First-principles data

Fe13Ni3 (P4/mmm) by DFT-PBEsol → enthalpy of formation 0.04 eV/atom
Zr₂SrBaO₆ (Cmmm) by DFT-r2SCAN → enthalpy of formation -3.63 eV/atom
AlZnPdSc (F4̄3m) by DFT-PBE → enthalpy of formation -0.65 eV/atom
GeHfO4 (P21/m) by SevenNet-0 (machine-learned potential) → enthalpy of formation -2.55 eV/atom
GeSiO₄ (Fmmm) by DFT-r2SCAN → enthalpy of formation -2.34 eV/atom
Al₆CoRh₃Ru₂ (Pmmm) by DFT-r2SCAN → enthalpy of formation -0.94 eV/atom
AuCu3In4 (P2/m) by DFT-PBE → enthalpy of formation -0.03 eV/atom
Pb3HfZrTiO9 (P3m1) by DFT-PBE (remark: doubtful: it includes the strain energy of another functional's geometry) → enthalpy of formation -2.40 eV/atom